Simulation summary

α-As2Te3 in C2/m, Sn on the As site, 4i Wyckoff site, 6 Te neighbours, mean distance 2.87 Å / r2SCAN+rVV10 / distance from the Sn atom to its nearest neighbour, Te (charge +1): 2.87 Å / displacement of the Sn atom from the lattice site (charge +1): 0.12 Å / distance from the Sn atom to its nearest neighbour, Te (charge 0): 2.92 Å / displacement of the Sn atom from the lattice site (charge 0): 0.01 Å / distance from the Sn atom to its nearest neighbour, Te (charge -1): 2.97 Å / displacement of the Sn atom from the lattice site (charge -1): 0.09 Å